Calculated properties

Ti_{Ni} in fcc Ni was studied in DFT-PBEsol, where its local moment on the solute equals -0.2 μB and its change in the total moment from the defect equals -4.1 μB.

Within RPBE, Au_{Co} in face-centered cubic Co is found to have a local moment on the solute of 0.1 μB and a change in the total moment from the defect of -2.1 μB.